HSE06 on r²SCAN geometries gives an O atom (bonded to 3 In; to 4 In without the defect; 2.71 Å from the defect) at interstitial H (charge -1; as a hydroxyl; nearest metals In at 2.6 Å, In at 2.7 Å, In at 2.7 Å, In at 2.8 Å and In at 2.9 Å) in glassy In$_{2}$O$_{3}$ (remark: such values missed their lab check; a learned potential made the glass; it may ionize in a larger cell; metals trap two of the electrons, and in HSE06 such forms are almost never as stable as charge +1; includes a lasting rearrangement of the glass) a quadrupole coupling C_Q of ¹⁷O of 4.89 MHz.
r²SCAN+rVV10 gives the reaction Si-N + HBr → Si-Br + H-N of one molecule with one Si-N bond in SiBCN (amorphous, 8 at% H, model formula Si$_{28}$B$_{24}$N$_{54}$C$_{8}$H$_{10}$) (at one 1.78 Å bond picked for a low transition state, with the attacked Si bonded to 3 N and 1 C, and the leaving N to 3 Si at angles of 107° and 119° to the bond, before the molecule comes) (remark: the glass is a bond-switching model) a Bader charge of the attacked Si of 2.99 e and a Bader charge of the leaving N of -2.30 e.